Calculated properties

amorphous InGaZnO4 (cooled at 270 K/ps), Zn atom (bonded to 5 O; to 4 O without the defect; 2.99 Å from the defect) at an O vacancy holding one H (charge +1; as H on metal; the missing O was bonded to 1 In and 2 Zn; nearest metals Zn at 1.8 Å, In at 2.2 Å, Zn at 2.3 Å, In at 2.8 Å and Ga at 3.1 Å); r2SCAN (remark: such values missed their lab check; a learned potential made the glass; includes a lasting rearrangement of the glass); ⁶⁷Zn quadrupole coupling constant (C_Q) -27.9 MHz; electric field gradient asymmetry parameter 0.56